Calculations on Y on the Zr site (Y_Zr) in ordered PbZr0.5Ti0.5O3 in Cm (1 out of 4) with GGA-PBEsol yield a substitution energy of 2.57 eV.

Calculations on Ga on the Cd site (Ga_Cd) in hexagonal BCdLiO3 (1 out of 6) with PET-OMat-S (machine-learned potential) yield a substitution energy of -0.01 eV.

Calculations on Mo on the W site (Mo_W) (next to 12 V and 2 W) in V13W3 in Amm2 (1 out of 6) with DFT-LDA (remark: doubtful: it includes the strain energy of another functional's geometry) yield a substitution energy of -0.14 eV.

With PET-MAD-S 1.6 (machine-learned potential), we obtain for C substituting for P (site 3 of 6) in In5Al2NP6 in P1 (1 in 12) a substitution energy of 2.54 eV.